Simulation summary

rhombohedral Sn4SeTe3 (R-3m) by GGA-PBEsol -> a-axis length 4.390 Å, c-axis lattice parameter 42.87 Å, density ρ 6.521 g/cm^3, mean NN distance 3.084 Å
monoclinic Mg2HfZrN4 (P2/m), ε_biax = +1.2% in the (010) plane by r²SCAN -> a-axis length 5.500 Å, unit-cell parameter b 3.179 Å, c-axis lattice parameter 5.596 Å, density ρ 6.753 g/cm^3, mean NN distance 2.231 Å, minimum first-shell distance around Zr 2.220 Å
rhombohedral CaBi2ZrO6 (R3), at 6 GPa by r²SCAN -> a-axis length 5.859 Å, c-axis lattice parameter 14.26 Å, density ρ 7.582 g/cm^3, mean NN distance 2.150 Å
rhombohedral In6AlAs6Sb (R3m) by r²SCAN -> a-axis length 4.319 Å, c-axis lattice parameter 74.27 Å, density ρ 5.344 g/cm^3, mean NN distance 2.620 Å, minimum first-shell distance around As 2.452 Å, largest As–ligand distance in the first coordination shell 2.648 Å
rhombohedral Hf2V3Pt (R-3m) by r²SCAN -> a-axis length 5.080 Å, c-axis lattice parameter 13.09 Å, density ρ 12.00 g/cm^3, mean NN distance 2.703 Å, minimum first-shell distance around Hf 2.983 Å, largest Hf–ligand distance in the first coordination shell 3.278 Å
1T-HfTe2 (P-3m1) by r²SCAN+D3(BJ) -> a-axis length 3.972 Å, c-axis lattice parameter 6.765 Å, density ρ 7.790 g/cm^3, mean NN distance 2.881 Å, minimum first-shell distance around Hf 2.881 Å, largest Hf–ligand distance in the first coordination shell 2.881 Å; vs experiment: a = 3.951, c = 6.659 Å (CdI2 type)
dry ice (carbon dioxide) by HSE06+D3 -> a-axis length 5.663 Å, density ρ 1.609 g/cm^3, mean NN distance 1.162 Å, minimum first-shell distance around C 1.162 Å, largest C–ligand distance in the first coordination shell 1.162 Å; vs experiment: a = 5.62 Å, density 1522 kg/m³ (solid, 213 K)
GaAl2P3 (Imm2) by GGA-PBEsol -> a-axis length 3.863 Å, unit-cell parameter b 11.59 Å, c-axis lattice parameter 5.459 Å, density ρ 2.945 g/cm^3, mean NN distance 2.362 Å
tetragonal NiZnAl4 (I41/amd) by r²SCAN -> a-axis length 5.818 Å, c-axis lattice parameter 11.35 Å, density ρ 4.011 g/cm^3, mean NN distance 2.459 Å
monoclinic ScSb2Se2S2Br (C2/m), [010] axis strained uniaxially by -2% by r²SCAN+D3(BJ) -> a-axis length 12.67 Å, unit-cell parameter b 3.728 Å, c-axis lattice parameter 9.530 Å, density ρ 4.918 g/cm^3, mean NN distance 2.682 Å, minimum first-shell distance around Se 2.663 Å
tetragonal LaAuO (P4/nmm) by r²SCAN -> a-axis length 4.047 Å, c-axis lattice parameter 7.552 Å, density ρ 9.450 g/cm^3, mean NN distance 2.629 Å
Ge3Si2C3 (Fmm2) by r²SCAN -> a-axis length 6.695 Å, unit-cell parameter b 6.782 Å, c-axis lattice parameter 9.426 Å, density ρ 4.813 g/cm^3, mean NN distance 1.993 Å
triclinic InAu2AsS4 (P1), at 2 GPa by GGA-PBEsol -> a-axis length 6.239 Å, c-axis lattice parameter 6.193 Å, density ρ 7.106 g/cm^3, mean NN distance 2.337 Å, minimum first-shell distance around As 2.293 Å, largest As–ligand distance in the first coordination shell 2.335 Å
monoclinic InAl2NSb2 (Cm) by r²SCAN -> a-axis length 13.92 Å, unit-cell parameter b 3.138 Å, c-axis lattice parameter 6.640 Å, density ρ 5.072 g/cm^3, mean NN distance 2.323 Å, cell angle beta (conventional cell) 105.8 °
Ru2Pt3 (R-3m) by r²SCAN -> a-axis length 2.724 Å, c-axis lattice parameter 34.07 Å, density ρ 17.91 g/cm^3, mean NN distance 2.666 Å, minimum first-shell distance around Pt 2.724 Å, largest Pt–ligand distance in the first coordination shell 2.855 Å
cubic LiScC (F-43m) by r²SCAN -> a-axis length 5.318 Å, density ρ 2.822 g/cm^3, mean NN distance 2.303 Å, minimum first-shell distance around Li 2.303 Å, largest Li–ligand distance in the first coordination shell 2.303 Å